First-principles data

Task: estimate the r²SCAN result for a dilute Si solute in Ti5VC4 (C2/m).
Answer: enthalpy of solution of Si substituting for C 1.10 eV, enthalpy of solution of Si substituting for C at the solubility limit 3.21 eV and volume change per Si atom substituting for C 11.0 Å3

Task: estimate the r²SCAN result for silicon dissolved at low concentration in orthorhombic NbTi₂C₃ (Pnma, orthorhombic).
Answer: enthalpy of solution of Si substituting for C 2.60 eV, enthalpy of solution of Si substituting for C at the solubility limit 3.26 eV and volume change per Si atom substituting for C 10.5 Å3